First-principles data

Q: What does PET-OMat-S+D3(BJ) (machine-learned potential) give for Cd$_4$SeS$_2$Te in #6?
A: The formation energy is -0.6 eV atom⁻¹.

Task: estimate the DFT-PBEsol result for the mercury indium lead chloride HgIn$_2$PbCl$_4$ in #12.
Answer: formation energy -0.8 eV atom⁻¹

Q: What does DFT (LDA) give for the hafnium zirconium titanium selenide HfZrTiSe$_6$ in #156 (remark: doubtful: it includes the strain energy of another functional's geometry)?
A: The formation energy is -1.2 eV atom⁻¹.

Task: estimate the MS-PBEl result for ScZnGaAl intermetallic in #47 (remark: doubtful: it includes the strain energy of another functional's geometry).
Answer: formation energy -0.5 eV atom⁻¹

Q: What does optPBE-vdW give for PdNi3Si4 in Amm2?
A: The formation energy is -0.3 eV atom⁻¹.

Q: What does r2SCAN+rVV10 give for LaNiCuGa intermetallic in #160?
A: The formation energy is -0.4 eV atom⁻¹.

Task: estimate the PBEsol+D3 result for the cesium rubidium lead bromide CsRbPb$_2$Br$_6$ in #31 (remark: doubtful: it includes the strain energy of another functional's geometry).
Answer: formation energy -1.7 eV atom⁻¹

Q: What does DFT-r2SCAN give for Au$_2$CaSnS$_3$Te in #8?
A: The formation energy is -0.6 eV atom⁻¹.

Q: What does r2SCAN+rVV10 give for the calcium copper oxide CaCu$_2$O$_3$ in #65 (remark: doubtful: it includes the strain energy of another functional's geometry)?
A: The formation energy is -1.6 eV atom⁻¹.

Task: estimate the r2SCAN+D3(BJ) result for Cs$_6$Au$_4$BrCl in #139.
Answer: formation energy -1.0 eV atom⁻¹

Q: What does SevenNet-l3i5 (machine-learned potential) give for SrCaYAgSe4 in P2/m?
A: The formation energy is -1.6 eV atom⁻¹.

Q: What does PET-OMAD-S (machine-learned potential) give for the potassium platinum phosphide K$_2$PtP$_2$ in #63?
A: The formation energy is -0.5 eV atom⁻¹.